DFT results

r²SCAN ΔSCF on r²SCAN+rVV10 geometries run on a-SiO₂ with CH₃ bonded to surface Si at 4.1 groups/nm², C atom (in a molecule with no bond to the surface; bonded to 3 H and C; one of 3 alike) of intact adsorbed dicobalt hexacarbonyl tert-butylacetylene, coverage 0.69 × 10¹⁴ cm⁻² (remark: its lab check passed, but had no case like this; one small patch, and a learned potential made the glass) finished: carbon 1s ionisation energy referred to the adsorbate-free surface's vacuum level after calibration against a single measured line = 289.41 eV